{"formula": "InSb", "sg": "No. 194", "case": "with the lattice vectors of InAs", "xc": "SevenNet-l3i5 (machine-learned potential)", "compression modulus [GPa]": 117, "experiment": "unstrained InSb (zincblende, F-43m): bulk modulus 47 GPa"}
{"formula": "SnSiO4", "sg": "No. 216", "xc": "DFT (PBEsol)", "compression modulus [GPa]": 110}
{"formula": "Cs4RbKAs2", "sg": "No. 189", "xc": "PET-OMat-S (machine-learned potential)", "compression modulus [GPa]": 10}
{"formula": "ZrMnPd6", "sg": "No. 123", "case": "with the lattice vectors of TaMnPd6", "xc": "DFT (r2SCAN)", "compression modulus [GPa]": 198}
{"formula": "Pt4Au3", "sg": "R3", "xc": "PET-OMAD-S (machine-learned potential)", "compression modulus [GPa]": 221}
{"formula": "Sn3ZrSSe7", "sg": "No. 8", "xc": "rVV10", "compression modulus [GPa]": 31}
{"formula": "MgPb2Sn2S5", "sg": "No. 160", "xc": "PET-OMAD-S (machine-learned potential)", "compression modulus [GPa]": 59}
{"formula": "InCo4NiSe8", "sg": "No. 216", "xc": "DFT (r2SCAN)", "compression modulus [GPa]": 97}
{"formula": "CuCd2ScTe4", "sg": "No. 121", "xc": "DFT (r2SCAN)", "compression modulus [GPa]": 44}
{"formula": "Nb6Pt7", "sg": "No. 166", "xc": "PET-OMat-S (machine-learned potential)", "compression modulus [GPa]": 217}
{"formula": "CuSbSeTe", "sg": "R-3m", "xc": "PET-OMat-S+D3(BJ) (machine-learned potential)", "compression modulus [GPa]": 43}
{"formula": "Cd3ZnSe4", "sg": "No. 160", "xc": "DFT-LDA", "compression modulus [GPa]": 66}
{"formula": "Ti5Ni3", "sg": "No. 229", "xc": "DFT (PBEsol)", "compression modulus [GPa]": 154}
{"formula": "AgVF6", "sg": "No. 148", "xc": "PET-MAD-S 1.6+D3(BJ) (machine-learned potential)", "compression modulus [GPa]": 24}
{"formula": "Ca2ZnGe", "sg": "No. 225", "case": "with the lattice vectors of Ca2ZnSn", "xc": "DFT (PBEsol)", "compression modulus [GPa]": 28}
{"formula": "RhCo2Pt2", "sg": "C2/m", "xc": "MACE-MPA-0 (machine-learned potential)", "compression modulus [GPa]": 237}